optB88-vdW predicts that the point defect P$_\text{C}$ in hafnium lead carbide MAX phase (1/8 substitution) has a D(E) averaged from about 0.4 eV below to about 0.4 eV above E$_F$ of 0.395 states/eV per atom.

HSE12s predicts that Bi substituting for Ti in TiMoSi3C5 (P3m1) (1 in 4) has a D(E) averaged from about 0.4 eV below to about 0.4 eV above E$_F$ of 0.172 states/eV per atom.

r2SCAN predicts that the point defect Be$_\text{Al}$ (site 2 of 2) in D022 vanadium trialuminide (1/27 substitution) has a D(E) averaged from about 0.4 eV below to about 0.4 eV above E$_F$ of 0.293 states/eV per atom.

TM predicts that YCd$_{15}$Se$_{16}$ (No. 229) has a D(E) averaged from about 0.4 eV below to about 0.4 eV above E$_F$ of 0.070 states/eV per atom.

r2SCAN+SOC gives SrPd$_2$Ga (No. 194) a D(E) averaged from about 0.4 eV below to about 0.4 eV above E$_F$ of 0.434 states/eV per atom.

vdW-DF-cx gives Ti$_4$TaW$_{13}$ (No. 8) (mid pair) a D(E) averaged from about 0.4 eV below to about 0.4 eV above E$_F$ of 0.782 states/eV per atom.

PBEsol gives the point defect Se$_\text{Mo}$ in cubic perovskite BaMoO$_3$ (No. 221) (with 25% selenium) (remark: doubtful: the average over energy may be far from the value at the Fermi level itself, and can even change the other way) a D(E) averaged from about 0.4 eV below to about 0.4 eV above E$_F$ of 0.325 states/eV per atom.

PBEsol gives the point defect v$_\text{Co}^{0}$ (next to 5 Co, 4 Mo and 3 W) in NbW$_2$Mo$_3$Co$_7$ (No. 160) (52 atoms per supercell) a D(E) averaged from about 0.4 eV below to about 0.4 eV above E$_F$ of 1.193 states/eV per atom, a degree of spin polarisation around E$_F$ of -4.23 %, a total magnetic moment per cell of 5.975 μ_B and a largest single-site spin moment (m$_{max}$) of 1.086 μ_B.